Calculated properties

Within hybrid DFT (HSE06), C on Ge's site next to interstitial H in diamond-cubic Ge (Fd-3m) (net spin 1 μB at charge 0 and 0 μB at charge -1, in a metastable form at charge 0) (remark: it has rearranged away from the named sites; such energies were too low in their lab check) is found to have a vertical luminescence energy for conduction-band electron capture, initial defect charge 0 of 0.34 eV and a vertical photoionization energy for hole emission from charge state 0 of 0.45 eV.
Within r2SCAN-D4//ωB97X-D3(BJ), the gas-phase dissociative ionization e⁻ + WMe3 → WMe2 + CH3⁺ + 2 e⁻ (remark: not checked against measurements) is found to have a thermodynamic threshold energy at 0 K of 13.02 eV.
Within transition-state theory with Eckart tunneling on ωB97M-V//ωB97X-D3(BJ), the ligand redistribution SiF<sub>4</sub>(g) + Zn(C<sub>2</sub>H<sub>5</sub>)<sub>2</sub>(g) → SiF<sub>3</sub>CH<sub>2</sub>CH<sub>3</sub>(g) + Zn(C<sub>2</sub>H<sub>5</sub>)F(g) (remark: not checked against measurements) is found to have a base-10 logarithm of the high-pressure-limit probability of reaction per collision at 100 °C of -16.2, a base-10 logarithm of the high-pressure-limit probability of reaction per collision at 200 °C of -13.9, a base-10 logarithm of the high-pressure-limit probability of reaction per collision at 300 °C of -12.4 and a base-10 logarithm of the high-pressure-limit probability of reaction per collision at 400 °C of -11.4.
An O atom (bonded to 1 H at 0.98 Å and 2 Al at 1.80 to 1.81 Å; bonded to the added H; 0.5 Å into the amorphous SiO2 from the interface) at interstitial H (charge +1; 1.5 Å into the amorphous SiO2 from the interface) in a stack of a-Al<sub>2</sub>O<sub>3</sub> on a-SiO<sub>2</sub> was studied in r2SCAN ΔSCF on HSE06 geometries (remark: atoms' shifts narrowly missed their lab check; one small model of the interface; includes a wider rearrangement of the stack), where its defect-induced shift in the O 1s binding energy of the same atom equals 1.86 eV.